First-principles data

* tetragonal Ra(OH)Br·2H2O (P4/nmm): r2SCAN+rVV10 shifted to the HSE06 gap refractive index extrapolated to infinite wavelength 1.69, high-frequency dielectric constant ε∞ 2.87, optical constant n at 589 nm 1.71, birefringence in the long-wavelength limit 0.028, birefringence Δn at 589 nm 0.031, Abbe number (νd) 52
* AgMoO2(AsO4) (P212121): r2SCAN shifted to the HSE06 gap refractive index extrapolated to infinite wavelength 2.08, high-frequency dielectric constant ε∞ 4.32, optical constant n at 589 nm 2.16, birefringence in the long-wavelength limit 0.193, birefringence Δn at 589 nm 0.227, Abbe number (νd) 16